DFT results

With r2SCAN meta-GGA, we obtain for TaNbRu2Ir4 in Pmm2 (fixed TaNbRu2Co4 cell) an average DOS within approximately ±0.2 eV of the Fermi level of 0.521 states/eV per atom.